formula	space group	functional	remark	largest atomic moment [μB]	magnetisation [T]	size of the spin polarisation at Fermi level [%]	lead of parallel spins over the best other order [meV per magnetic atom]
hexagonal Sc4TiP5	#194	r2SCAN	the magnetic order is undecided	0.32	0.03	5	-0.3
TiV6O8F6	C2/m	r2SCAN	the magnetic order is undecided	1.52	0.54	100	0.0